| Crystal | Case | Method | Remark | Vacuum-level shift upon adsorption (vs. the adsorbate-free surface) [eV] |
|---|---|---|---|---|
| H-covered Ge(100)-p(2×1) with all dimers doubly occupied (one H per dimer Ge) | reacted F2 (split into HF (with H from the slab, with no bond to the surface) and F (on Ge)), coverage 0.78 per nm² | r2SCAN on r2SCAN+rVV10 geometries | other products may be lower | 0.26 |